According to r2SCAN shifted to the HSE06 gap, the sodium osmium oxide Na5OsO6 (space group C2/m, #12) has a direct optical absorption coefficient α at λ = 589 nm of 4.1 per μm.
At the r2SCAN level, the 193Ir Mössbauer spectrum of Zr3NiIr2Ga2Al (space group Amm2, #38) shows an electric quadrupole splitting at the iridium nucleus of 6.56 mm/s, a principal EFG component Vzz at the Ir site of 42.4 ×10²¹ V/m² and an iridium electric field gradient (EFG) asymmetry parameter of 0.15.
At the r2SCAN + spin-orbit coupling level, the strontium vanadium fluoride SrV2F6 (space group P-31m, #162) shows a magnetocrystalline anisotropy energy per unit volume of 0.091 MJ/m³ and an E_MCA of 0.038 meV per magnetic atom.
According to r2SCAN+rVV10, C12H11Cl2HgNOS (space group P-1, #2) has a Hg NQCC (absolute value) of 476 MHz and a max. NQR freq. (Hg) of 245 MHz.
At the HSE06 + spin-orbit coupling level, holes in Zr2FePdBi2 (space group I-42d) shows a Seebeck coefficient at 600 K and a carrier concentration of 1e+18 cm⁻³ of 757 μV/K, a Seebeck coefficient at 600 K and a carrier concentration of 1e+19 cm⁻³ of 560 μV/K, a Seebeck coefficient at 600 K and a carrier concentration of 1e+20 cm⁻³ of 363 μV/K and a Seebeck coefficient at 600 K and a carrier concentration of 1e+21 cm⁻³ of 181 μV/K.
At the r2SCAN level, the 197Au Mössbauer spectrum of Mg-Pd-Au compound Mg3PdAu4 (space group P4/mmm, #123) shows an electric quadrupole splitting at the gold nucleus of -1.03 mm/s, a principal EFG component Vzz at the Au site of -9.69 ×10²¹ V/m² and a gold electric field gradient (EFG) asymmetry parameter of 0.01.
At the r2SCAN + spin-orbit coupling level, the Sc-Co-Ni-Rh compound Sc4CoNi2Rh (space group R-3m, #166) shows an orbital magnetic moment of rhodium with spins along c of 0.017 μB and a μ_orb of Rh (spins ∥ a) of 0.016 μB.
According to r2SCAN+rVV10, the silver gold tin selenide AgAuSn2Se4 (space group Fmm2, #42) has a principal EFG component Vzz at the Au site of -15.8 ×10²¹ V/m², a gold electric field gradient (EFG) asymmetry parameter of 0.75, an Au NQCC (absolute value) of 209 MHz and a max. NQR freq. (Au) of 114 MHz.
According to r2SCAN + spin-orbit coupling, the Fe-Ni-Rh compound Fe2Ni3Rh (space group Cmmm, #65) has an orbital magnetic moment of iron with spins along c of 0.058 μB, an orbital magnetic moment of rhodium with spins along c of 0.056 μB, a Fe orbital moment for magnetization along the b axis of 0.052 μB and a Rh orbital moment for magnetization along the b axis of 0.054 μB.
At the r2SCAN + spin-orbit coupling level, EuGa2As2O7 (space group R32, #155) shows an orbital magnetic moment of europium with spins along c of -0.015 μB and a μ_orb of Eu (spins ∥ a) of -0.010 μB.
According to r2SCAN with HSE06 band edges, interstitial N in Y5ScN6 (space group C2/m) (in the growth that favours it most) (remark: further charges may be stable) has an E_form at the VBM (q = +3) of 1.82 eV.
According to r2SCAN+rVV10, C16H18Au2Cl2S2 (space group P2_1/c, #14) has a principal EFG component Vzz at the Au site of -50.1 ×10²¹ V/m², a gold electric field gradient (EFG) asymmetry parameter of 0.13, an Au NQCC (absolute value) of 662 MHz and a max. NQR freq. (Au) of 332 MHz.
At the r2SCAN+rVV10 level, Ba4AgSbI2 (space group P2/m) shows a total magnetic moment per atom of 0.00 μ_B/atom.
According to r2SCAN, NZP-type SrZr4(PO4)6 (at 300 K) has a κph of 1.2 W/mK, a lattice thermal conductivity κ_pure of isotopically pure material of 1.2 W/mK, a lattice thermal conductivity including grain-boundary scattering (100 nm grains) of 1.2 W/mK, a lattice thermal diffusivity of 0.67 mm²/s and a heat-capacity-weighted anharmonic linewidth-to-frequency ratio in percent of 3.5.
At the r2SCAN+U+rVV10 level, Ni(CO3)(O2) (space group P1, #1) shows a hole effective mass mh* at 2° from [010] of 1.6 m₀ and an effective mass of holes in the a direction of 9.6 m₀.
According to r2SCAN+rVV10, the 197Au Mössbauer spectrum of La5Au2N2 (space group Ima2) has an electric quadrupole splitting at the gold nucleus of 2.07 mm/s, a principal EFG component Vzz at the Au site of 17.8 ×10²¹ V/m² and a gold electric field gradient (EFG) asymmetry parameter of 0.77.
According to r2SCAN with HSE06 band edges, the point defect Ni_Nb in copper niobium oxide CuNbO3 (space group C2/m, #12) (site 4h at 0 0.2 0.5, in the growth that favours it most) has a defect formation energy at mid-gap of 1.16 eV.
At the r2SCAN level, the 193Ir Mössbauer spectrum of TiFeCo2Ir2Al2 (space group P-4m2, #115) shows an electric quadrupole splitting at the iridium nucleus of -0.91 mm/s, a principal EFG component Vzz at the Ir site of -5.15 ×10²¹ V/m² and an iridium electric field gradient (EFG) asymmetry parameter of 0.97.
At the r2SCAN level, the iron aluminum silicide FeAl2Si2 (space group C2/m, #12) shows an elastic tensor component C44 of 101 GPa, an elastic tensor component C55 of 86.1 GPa, an elastic tensor component C66 of 76.7 GPa, an elastic tensor component C15 of -1.4 GPa, an elastic tensor component C25 of 3.9 GPa and an elastic tensor component C35 of 17.9 GPa.
According to HSE06 + spin-orbit coupling, holes in SrIn2N2 (space group P63/mmc) has a Seebeck coefficient at room temperature and a carrier concentration of 1e+21 cm⁻³ of 34 μV/K.
According to r2SCAN + spin-orbit coupling, the Fe-Co-Ni compound FeCo2Ni5 (space group Pbam, #55) has a magnetocrystalline anisotropy energy per unit volume of 0.41 MJ/m³, an E_MCA of 0.028 meV per magnetic atom, an anisotropy field Ba of 0.77 T, a magnetic hardness parameter κ of 0.53 and a theoretical (BH)_max of 367 kJ/m³.
According to r2SCAN+rVV10, La3AuSiSe7 (space group P6_3, #173) has a principal EFG component Vzz at the Au site of 34.7 ×10²¹ V/m² and a gold electric field gradient (EFG) asymmetry parameter of 0.00.
According to r2SCAN, the Yb-Au-Ga compound YbAu3Ga7 (space group R-3c, #167) has a principal EFG component Vzz at the Au site of -7.82 ×10²¹ V/m², a gold electric field gradient (EFG) asymmetry parameter of 0.19, an Au NQCC (absolute value) of 103 MHz and a max. NQR freq. (Au) of 52.0 MHz.
At the r2SCAN level, the 189Os Mössbauer spectrum of francium osmium oxide FrOs2O6 (space group Fd-3m, #227) shows a Mössbauer quadrupole coupling of osmium of -8.05 mm/s, a principal EFG component Vzz at the Os site of -11.3 ×10²¹ V/m² and an osmium electric field gradient (EFG) asymmetry parameter of 0.24.